First-principles data

According to r²SCAN+U, CoSnO3 (R-3) has a modulus of elasticity in shear of 65.7 GPa, an elastic modulus of 175 GPa, a Poisson's coefficient ν of 0.33, a ρ of 6.56 g/cm^3, a bulk modulus under hydrostatic loading of 170 GPa and a universal elastic anisotropy index of 0.45. According to r²SCAN, C14 Laves phase Tc2Th has a modulus of elasticity in shear of 10.8 GPa, an elastic modulus of 31.7 GPa, a Poisson's coefficient ν of 0.47, a ρ of 12.3 g/cm^3, a bulk modulus under hydrostatic loading of 169 GPa and a universal elastic anisotropy index of 12. At the r²SCAN+U level, ι-Ce7O12 shows a modulus of elasticity in shear of 59.6 GPa, an elastic modulus of 157 GPa, a Poisson's coefficient ν of 0.32, a ρ of 6.54 g/cm^3, a bulk modulus under hydrostatic loading of 146 GPa and a universal elastic anisotropy index of 0.06. According to r²SCAN, PSnZr2 (R3m) has a modulus of elasticity in shear of 38.4 GPa, an elastic modulus of 103 GPa, a Poisson's coefficient ν of 0.35, a ρ of 6.50 g/cm^3, a bulk modulus under hydrostatic loading of 110 GPa and a universal elastic anisotropy index of 3.2. At the r²SCAN level, AlGaPt2Y (I-4m2) shows a modulus of elasticity in shear of 18.0 GPa, an elastic modulus of 51.8 GPa, a Poisson's coefficient ν of 0.44, a ρ of 10.3 g/cm^3, a bulk modulus under hydrostatic loading of 134 GPa and a universal elastic anisotropy index of 14. According to r²SCAN, HfSn2Zr3 (P-4m2) has a modulus of elasticity in shear of 37.9 GPa, an elastic modulus of 102 GPa, a Poisson's coefficient ν of 0.34, a ρ of 8.34 g/cm^3, a bulk modulus under hydrostatic loading of 106 GPa and a universal elastic anisotropy index of 2.8. According to r²SCAN, Au4Ga3Sn3 (P3m1) has a modulus of elasticity in shear of 20.2 GPa, an elastic modulus of 56.0 GPa, a Poisson's coefficient ν of 0.39, a ρ of 10.5 g/cm^3, a bulk modulus under hydrostatic loading of 81.5 GPa and a universal elastic anisotropy index of 0.34. According to r²SCAN, Nb2FeGa3 (P63/mmc) has a modulus of elasticity in shear of 98.2 GPa, an elastic modulus of 246 GPa, a Poisson's coefficient ν of 0.25, a ρ of 8.43 g/cm^3, a bulk modulus under hydrostatic loading of 167 GPa and a universal elastic anisotropy index of 0.02. According to r²SCAN+rVV10, La4FeBi2 (I4/mmm) has a modulus of elasticity in shear of 28.9 GPa, an elastic modulus of 73.7 GPa, a Poisson's coefficient ν of 0.27, a ρ of 7.80 g/cm^3, a bulk modulus under hydrostatic loading of 54.4 GPa and a universal elastic anisotropy index of 0.26. At the r²SCAN+rVV10 level, AsGaSeSi (P3m1) shows a modulus of elasticity in shear of 21.5 GPa, an elastic modulus of 53.2 GPa, a Poisson's coefficient ν of 0.24, a ρ of 4.39 g/cm^3, a bulk modulus under hydrostatic loading of 24.4 GPa and a universal elastic anisotropy index of 5.9. According to r²SCAN, GaPt2SiSr (P4/nmm) has a modulus of elasticity in shear of 30.1 GPa, an elastic modulus of 83.2 GPa, a Poisson's coefficient ν of 0.38, a ρ of 10.1 g/cm^3, a bulk modulus under hydrostatic loading of 118 GPa and a universal elastic anisotropy index of 1.4. According to r²SCAN, Ga4Y5 (C2/m) has a modulus of elasticity in shear of 41.0 GPa, an elastic modulus of 101 GPa, a Poisson's coefficient ν of 0.24, a ρ of 5.38 g/cm^3, a bulk modulus under hydrostatic loading of 62.3 GPa and a universal elastic anisotropy index of 1.1. According to r²SCAN, Ge2In3IrMg3 (P-62m) has a modulus of elasticity in shear of 24.4 GPa, an elastic modulus of 65.7 GPa, a Poisson's coefficient ν of 0.35, a ρ of 6.82 g/cm^3, a bulk modulus under hydrostatic loading of 71.4 GPa and a universal elastic anisotropy index of 0.18. According to r²SCAN, BCaRh2Zn2 (P4/mmm) has a modulus of elasticity in shear of 69.0 GPa, an elastic modulus of 175 GPa, a Poisson's coefficient ν of 0.27, a ρ of 6.81 g/cm^3, a bulk modulus under hydrostatic loading of 121 GPa and a universal elastic anisotropy index of 0.83. According to r²SCAN, AlInZr (I41/amd) has a modulus of elasticity in shear of 67.6 GPa, an elastic modulus of 165 GPa, a Poisson's coefficient ν of 0.22, a ρ of 6.47 g/cm^3, a bulk modulus under hydrostatic loading of 99.7 GPa and a universal elastic anisotropy index of 0.11. At the r²SCAN level, AuPd2Y8 (C2/m) shows a modulus of elasticity in shear of 18.8 GPa, an elastic modulus of 50.8 GPa, a Poisson's coefficient ν of 0.35, a ρ of 6.24 g/cm^3, a bulk modulus under hydrostatic loading of 56.0 GPa and a universal elastic anisotropy index of 1.7. According to r²SCAN, Al5Pd2Sr (Immm) has a modulus of elasticity in shear of 48.1 GPa, an elastic modulus of 121 GPa, a Poisson's coefficient ν of 0.26, a ρ of 4.78 g/cm^3, a bulk modulus under hydrostatic loading of 83.1 GPa and a universal elastic anisotropy index of 0.11. According to r²SCAN, InMg5Y6 (Cmmm) has a modulus of elasticity in shear of 29.5 GPa, an elastic modulus of 73.2 GPa, a Poisson's coefficient ν of 0.24, a ρ of 3.89 g/cm^3, a bulk modulus under hydrostatic loading of 47.2 GPa and a universal elastic anisotropy index of 2.4. At the r²SCAN level, Hf4RhAu (P4/mmm) shows a modulus of elasticity in shear of 63.5 GPa, an elastic modulus of 167 GPa, a Poisson's coefficient ν of 0.31, a ρ of 14.4 g/cm^3, a bulk modulus under hydrostatic loading of 149 GPa and a universal elastic anisotropy index of 0.31. At the r²SCAN level, TmNi2Ge2 (I4/mmm) shows a modulus of elasticity in shear of 52.1 GPa, an elastic modulus of 138 GPa, a Poisson's coefficient ν of 0.33, a ρ of 9.23 g/cm^3, a bulk modulus under hydrostatic loading of 134 GPa and a universal elastic anisotropy index of 0.22. At the r²SCAN level, AuIn2La3MgPt2 (Amm2) shows a modulus of elasticity in shear of 29.4 GPa, an elastic modulus of 78.8 GPa, a Poisson's coefficient ν of 0.34, a ρ of 9.55 g/cm^3, a bulk modulus under hydrostatic loading of 81.3 GPa and a universal elastic anisotropy index of 0.66. According to r²SCAN+rVV10, AlPSe (P21/m) has a modulus of elasticity in shear of 12.4 GPa, an elastic modulus of 31.3 GPa, a Poisson's coefficient ν of 0.26, a ρ of 3.03 g/cm^3, a bulk modulus under hydrostatic loading of 16.8 GPa and a universal elastic anisotropy index of 14. According to r²SCAN, Ag5Zn (P-62m) has a modulus of elasticity in shear of 27.3 GPa, an elastic modulus of 75.2 GPa, a Poisson's coefficient ν of 0.38, a ρ of 9.99 g/cm^3, a bulk modulus under hydrostatic loading of 104 GPa and a universal elastic anisotropy index of 0.45. At the r²SCAN+rVV10 level, hexagonal GeSb4Te7 (P-3m1) shows a modulus of elasticity in shear of 22.6 GPa, an elastic modulus of 55.4 GPa, a Poisson's coefficient ν of 0.22, a ρ of 6.35 g/cm^3, a bulk modulus under hydrostatic loading of 31.3 GPa and a universal elastic anisotropy index of 1.5. When it is measured, the density is 6.503 g/cm³ (trigonal, calculated from lattice parameters). According to r²SCAN, half-Heusler AuGdPb has a modulus of elasticity in shear of 36.4 GPa, an elastic modulus of 94.4 GPa, a Poisson's coefficient ν of 0.30, a ρ of 11.7 g/cm^3, a bulk modulus under hydrostatic loading of 77.5 GPa and a universal elastic anisotropy index of 0.03. At the r²SCAN level, Nb8PdSi2Sb4 (I-42m) shows a modulus of elasticity in shear of 78.6 GPa, an elastic modulus of 202 GPa, a Poisson's coefficient ν of 0.29, a ρ of 8.41 g/cm^3, a bulk modulus under hydrostatic loading of 159 GPa and a universal elastic anisotropy index of 0.09. At the r²SCAN+rVV10 level, Ga2Te2S (Imm2) shows a modulus of elasticity in shear of 20.3 GPa, an elastic modulus of 49.8 GPa, a Poisson's coefficient ν of 0.23, a ρ of 5.01 g/cm^3, a bulk modulus under hydrostatic loading of 28.7 GPa and a universal elastic anisotropy index of 1.4. At the r²SCAN level, GaNi2Ta (P63/mmc) shows a modulus of elasticity in shear of 97.3 GPa, an elastic modulus of 253 GPa, a Poisson's coefficient ν of 0.30, a ρ of 11.5 g/cm^3, a bulk modulus under hydrostatic loading of 213 GPa and a universal elastic anisotropy index of 0.12. According to r²SCAN, Co2Si4Zr3 (C2/m) has a modulus of elasticity in shear of 102 GPa, an elastic modulus of 253 GPa, a Poisson's coefficient ν of 0.24, a ρ of 6.06 g/cm^3, a bulk modulus under hydrostatic loading of 163 GPa and a universal elastic anisotropy index of 0.26. According to r²SCAN, NiMnTe3 (R-3) has a modulus of elasticity in shear of 20.5 GPa, an elastic modulus of 54.2 GPa, a Poisson's coefficient ν of 0.32, a ρ of 6.92 g/cm^3, a bulk modulus under hydrostatic loading of 49.6 GPa and a universal elastic anisotropy index of 0.72. According to r²SCAN, Rh3Ru2 (C2/m) has a modulus of elasticity in shear of 189 GPa, an elastic modulus of 469 GPa, a Poisson's coefficient ν of 0.24, a ρ of 12.4 g/cm^3, a bulk modulus under hydrostatic loading of 303 GPa and a universal elastic anisotropy index of 0.29. At the r²SCAN level, Ag5As (Amm2) shows a modulus of elasticity in shear of 19.5 GPa, an elastic modulus of 54.7 GPa, a Poisson's coefficient ν of 0.41, a ρ of 9.62 g/cm^3, a bulk modulus under hydrostatic loading of 97.5 GPa and a universal elastic anisotropy index of 0.46.